- gas-phase dissociation Si(O)MeF → Si(O)Me + F: r2SCAN-D4//ωB97X-D3(BJ) (remark: not checked against measurements) bond dissociation energy at 0 K 6.29 eV
- Ni(C$_{2}$H$_{4}$)(CO) → Ni(CO) + C$_{2}$H$_{4}$ (gas phase): B2GP-PLYP-D3(BJ)//ωB97X-D3(BJ) (remark: not checked against measurements) bond dissociation energy at 0 K 1.80 eV
- AlCl(PH$_{3}$) → AlCl + PH$_{3}$ (gas phase): r2SCAN-D4//ωB97X-D3(BJ) (remark: not checked against measurements) bond dissociation energy at 0 K 0.13 eV
- reaction IrI(CO)3(g) → Ir(CO)3(g) + I(g): PBE0-D3(BJ)//ωB97X-D3(BJ) (remark: not checked against measurements) bond dissociation energy at 0 K 2.99 eV
- the gas-phase dissociation SiH2(NH2) → SiH2 + NH2: r2SCAN-D4//ωB97X-D3(BJ) (remark: not checked against measurements) bond dissociation energy at 0 K 3.64 eV
- gas-phase bond fission of GeF$_{2}$Cl$_{2}$ yielding GeFCl$_{2}$ + F: B2GP-PLYP-D3(BJ)//ωB97X-D3(BJ) (remark: not checked against measurements) bond dissociation energy at 0 K 5.16 eV
- gas-phase dissociation Hf(NMe2)3(OH) → Hf(NMe2)2(OH) + NMe2: ωB97M-V//ωB97X-D3(BJ) (remark: not checked against measurements) bond dissociation energy at 0 K 4.12 eV
- the gas-phase dissociation YCl2(OiPr) → YCl(OiPr) + Cl: r2SCAN-D4//ωB97X-D3(BJ) (remark: not checked against measurements) bond dissociation energy at 0 K 5.28 eV
- the gas-phase dissociation SiMe4 → SiMe3 + CH3: ωB97M-V//ωB97X-D3(BJ) (remark: not checked against measurements) bond dissociation energy at 0 K 4.03 eV
- gas-phase dissociation GeCpMe3 → GeCpMe2 + CH3: PBE0-D3(BJ)//ωB97X-D3(BJ) (remark: not checked against measurements) bond dissociation energy at 0 K 3.30 eV
- gas-phase bond fission of C$_{2}$HF yielding C$_{2}$F + H, parent molecule: fluoroacetylene: ωB97M-V//ωB97X-D3(BJ) (remark: not checked against measurements) bond dissociation energy at 0 K 5.65 eV
- gas-phase dissociation BMe2(OH2) → BMe(OH2) + CH3: r2SCAN-D4//ωB97X-D3(BJ) (remark: not checked against measurements; a ligand is only loosely held, with no true bond) bond dissociation energy at 0 K 3.46 eV
- the gas-phase dissociation ZrMe3 → ZrMe2 + CH3: B2GP-PLYP-D3(BJ)//ωB97X-D3(BJ) (remark: not checked against measurements; a ground state's spin is unsure) bond dissociation energy at 0 K 3.16 eV
- Nb(NH$_{2}$)$_{5}$ → Nb(NH$_{2}$)$_{4}$ + NH$_{2}$ (gas phase): PBE0-D3(BJ)//ωB97X-D3(BJ) (remark: not checked against measurements) bond dissociation energy at 0 K 2.65 eV
- gas-phase dissociation GaH2(OtBu) → GaH(OtBu) + H: PBE0-D3(BJ)//ωB97X-D3(BJ) (remark: not checked against measurements) bond dissociation energy at 0 K 3.18 eV
- Ir(CO)(PF$_{3}$) → Ir(CO) + PF$_{3}$ (gas phase): ωB97M-V//ωB97X-D3(BJ) (remark: not checked against measurements) bond dissociation energy at 0 K 1.83 eV
- Mg(NCO)$_{2}$ → Mg(NCO) + NCO (gas phase): r2SCAN-D4//ωB97X-D3(BJ) (remark: not checked against measurements) bond dissociation energy at 0 K 4.57 eV
- gas-phase bond fission of VOCl$_{2}$ yielding VOCl + Cl: ωB97M-V//ωB97X-D3(BJ) (remark: not checked against measurements; unsure, as CCSD(T) disagrees) bond dissociation energy at 0 K 3.90 eV
- gas-phase dissociation Mn(MeCp)(CO)3 → Mn(MeCp)(CO)2 + CO: PBE0-D3(BJ)//ωB97X-D3(BJ) (remark: not checked against measurements; the double hybrid and the other functionals disagree; a ground state's spin is unsure) bond dissociation energy at 0 K 2.05 eV
- gas-phase bond fission of HfCl$_{4}$(OH$_{2}$) yielding HfCl$_{3}$(OH$_{2}$) + Cl: ωB97M-V//ωB97X-D3(BJ) (remark: not checked against measurements) bond dissociation energy at 0 K 5.14 eV
- ZnF(OH) → ZnF + OH (gas phase): CCSD(T)//ωB97X-D3(BJ) (remark: not checked against measurements) bond dissociation energy at 0 K 4.27 eV
- gas-phase dissociation AlCl2(OiPr) → AlCl(OiPr) + Cl: r2SCAN-D4//ωB97X-D3(BJ) (remark: not checked against measurements) bond dissociation energy at 0 K 4.95 eV
- the gas-phase dissociation RhO2 → RhO + O: B2GP-PLYP-D3(BJ)//ωB97X-D3(BJ) (remark: not checked against measurements) bond dissociation energy at 0 K 4.77 eV
- gas-phase dissociation InCl2(OMe) → InCl2 + OCH3: CCSD(T)//ωB97X-D3(BJ) (remark: not checked against measurements) bond dissociation energy at 0 K 2.99 eV
- the gas-phase dissociation SiCl3(NEtMe) → SiCl3 + NEtMe: r2SCAN-D4//ωB97X-D3(BJ) (remark: not checked against measurements) bond dissociation energy at 0 K 3.76 eV
- gas-phase dissociation MeCHO → HCO + CH3, parent molecule: acetaldehyde: r2SCAN-D4//ωB97X-D3(BJ) (remark: not checked against measurements) bond dissociation energy at 0 K 3.33 eV
- gas-phase dissociation TiCpBr → TiCp + Br: r2SCAN-D4//ωB97X-D3(BJ) (remark: not checked against measurements; a ground state's spin is unsure) bond dissociation energy at 0 K 4.92 eV
- the gas-phase dissociation Co(SiCl3)(CO) → Co(SiCl3) + CO: PBE0-D3(BJ)//ωB97X-D3(BJ) (remark: not checked against measurements) bond dissociation energy at 0 K 1.50 eV
- separation of gas-phase Zn(NH$_{2}$) into neutral Zn and NH$_{2}$ fragments: r2SCAN-D4//ωB97X-D3(BJ) (remark: not checked against measurements) bond dissociation energy at 0 K 1.13 eV
- gas-phase bond fission of AlHCl$_{2}$ yielding AlHCl + Cl: ωB97M-V//ωB97X-D3(BJ) (remark: not checked against measurements) bond dissociation energy at 0 K 5.12 eV
- gas-phase bond fission of GaCl$_{2}$(OH$_{2}$) yielding GaCl(OH$_{2}$) + Cl: B2GP-PLYP-D3(BJ)//ωB97X-D3(BJ) (remark: not checked against measurements) bond dissociation energy at 0 K 2.29 eV
- gas-phase dissociation Al(MeCp)Me2 → AlMe2 + MeCp: B2GP-PLYP-D3(BJ)//ωB97X-D3(BJ) (remark: not checked against measurements) bond dissociation energy at 0 K 3.34 eV